Calculated properties

Within transition-state theory on optB88-vdW//r2SCAN+rVV10, the reaction MoF6 → MoF5* + F* at a full inhibitor layer of acetylacetone (enol) (bound by Hacac → C5H7O2* + ½ H2; 2.7 per nm²) on bare W(110) (1.48 nm² cell, gas at 10 Pa) (remark: not checked against measurements; each molecule is taken to wait as the bound ion; from a constrained structure, not a true saddle; the inhibitors move aside, over an unknown barrier; the rate leaves out the wait in a deeper state, so may be far too fast; the top may be a constrained point on the way into the layer; with estimated vibrations) is found to have a log10 of the reverse rate constant in s⁻¹ (400 °C) of 2.9.